Simulation summary

- Si0.5Ge0.5(100) with OH on the Si end and H on the Ge end of each dimer, placed on alternate sides of the row, tetrakis(dimethylamido)hafnium adsorbed, 1.22 nm² supercell: rev-vdW-DF2//r2SCAN+rVV10 (remark: not checked against measurements; one random arrangement of the alloy) molecular adsorption energy (negative if bound) -0.90 eV
- amorphous SiO2 with 4.1 OH per 100 Å² of surface, reaction O-[C3H9Si]* + TiBr4 → O-TiBr3* + [C3H9Si]Br at a full inhibitor layer of (dimethylamino)trimethylsilane (bound by SiMe3(NMe2) + H* → SiC3H9* + C2H7N; 2.8 per nm²), 1.45 nm² periodic slab, gas held at 10 Pa: transition-state theory on ωB97M-V//r2SCAN+rVV10 (remark: not checked against measurements; one patch of a glass that a learned potential made; the slab has a lower form; with estimated vibrations) log₁₀ of the net reaction rate per surface site (s⁻¹) at 250 °C, side reactions ignored -13.8, log₁₀ of the net reaction rate per surface site (s⁻¹) at 400 °C, side reactions ignored -11.0, log₁₀ of the net reaction rate per surface site (s⁻¹) at 550 °C, side reactions ignored -9.1
- a-Si3N4 with 4.3 NH2/nm² and 4.3 NH/nm², reaction [C2H4S2]H* + Ru(EtCp)2 → [C2H4S2]Ru(EtCp)* + EtCpH (Ru(EtCp)2 = bis(ethylcyclopentadienyl)ruthenium) at a full inhibitor layer of 1,2-ethanedithiol (bound by ethanedithiol + NH2* → C2H5S2* + NH3; 3.4 per nm²), less one molecule per cell,, 1.16 nm² periodic slab, gas held at 10 Pa: transition-state theory on HSE06-D3(BJ)//r2SCAN+rVV10 (remark: not checked against measurements; a lower path may exist; its edge-sharing tetrahedra may be unusually reactive; one patch of a glass that a learned potential made; the product can fall back, so it assumes a further step that takes 1 s; the reference layer relaxed to a lower form; the slab has a lower form; with estimated vibrations) log₁₀ of the net reaction rate per surface site (s⁻¹) at 150 °C, side reactions ignored -13.2, log₁₀ of the net reaction rate per surface site (s⁻¹) at 250 °C, side reactions ignored -12.8, log₁₀ of the net reaction rate per surface site (s⁻¹) at 350 °C, side reactions ignored -10.3
- bare Cu(110) surface, reaction Ru(EtCp)2 → C14H17Ru* + H* (by C-H scission; Ru(EtCp)2 = bis(ethylcyclopentadienyl)ruthenium), 1.08 nm² supercell: r2SCAN+rVV10 (remark: not checked against measurements) final-state energy with products adsorbed, relative to reactants at infinite separation -1.54 eV